Simulation summary

Compound, Case, Theory, Remark, "Hf 4f7/2 BE (vs. E_vac of the adsorbate-free surface, one-point calibration to experiment) [eV]"
amorphous HfO₂ surface with F at an areal density of 6.7 atoms/nm², "surface Hf atom (bonded to 5 O and F, and to N of the adsorbate; 3.3 Å below the adsorbate-free surface's top heavy atom) beside intact adsorbed Hf(NMe2)4, adsorbed at an areal density of 0.84/nm²", PBEsol ΔSCF on r2SCAN+rVV10 geometries, "its lab check passed, but had no case like this; one small patch, and a learned potential made the glass; the surface is metastable, as it has a lower form; its calibration, in a metal, may not carry over; less sure for a transition metal in a compound", 21.91